With PBEsol on HSE06 geometries, we obtain for Lu on Hf's site in HfO2 (Pca21) (charge 0, spin 1/2, about C1 symmetry, nucleus: O with 3 Hf at 2.05 to 2.15 Å, 2.72 Å from the atom with the most spin) (remark: a lower, rearranged state exists; the defect's images may have set the spin's place; the electron may be partly the host's own) a ¹⁷O A_iso of -3.75 MHz, an A_dip(¹⁷O) (A∥ = A_iso + 2A_dip) of -9.46 MHz, a quadrupolar coupling constant χ of oxygen-17 of 0.85 MHz and an integrated spin magnetization in the atom's Voronoi volume of 0.059 electrons.